Calculated properties

At the ωB97X-D3(BJ) level, gaseous Pt(CO)2(NCMe) (name: (acetonitrile)dicarbonylplatinum) shows a charge on the Pt atom from Hirshfeld population analysis (HPA) of 0.22 e, a lowest CO ligand charge (Hirshfeld) of -0.05 e, a most positive Hirshfeld charge on a single CO ligand of 0.00 e and a stockholder charge on the acetonitrile ligand of -0.17 e.